First-principles data

Calculations on Gd-doped polar orthorhombic Hf0.5Zr0.5O2 (Pca2₁) with Gd on 12.5% of cation sites and charge-compensating vacancies on 3.12% of O sites ((001) film, +2% biaxial strain, Hf14Zr14Gd4O62 SQS cell, homogeneous polarization switching with polar and spacer layers interchanged) with r2SCAN+rVV10 (remark: not checked against measurements) yield a ferroelectric switching barrier of 32.1 meV per formula unit, a total energy change on polarization reversal with the dopant configuration frozen of 28.7 meV per formula unit and a P_s = ΔP/2 along the c axis of 33.5 μC cm⁻².

Calculations on ZrO2:(Sc,H) in the polar Pca2₁ phase, 3.12% cation-site Sc and 1.56% anion-site H (0 GPa, one Zr31ScO63H quasirandom supercell, spatially uniform +P to −P switching, cross-plane oxygen motion through Pbcm) with HSE06 on r2SCAN+rVV10 geometries (remark: not checked against measurements) yield a ferroelectric switching barrier of 159.1 meV per formula unit.